DFT results

amorphous InGaZnO4, H atom (neighbours In at 1.79 Å (which has 5 O), In at 1.79 Å (5 O); nearest O at 2.45 and 2.49 Å) at interstitial H (charge -1; as H on metal; nearest metals In at 1.8 Å, In at 1.8 Å, Ga at 2.7 Å, Ga at 3.1 Å and In at 3.2 Å)
functional: LAK on r2SCAN geometries
remark: such values missed their lab check, which had only other elements; a learned potential made the glass; usually not the lowest form at this charge
quadrupole coupling C_Q of ²H: 0.108 MHz
field-gradient asymmetry η: 0.04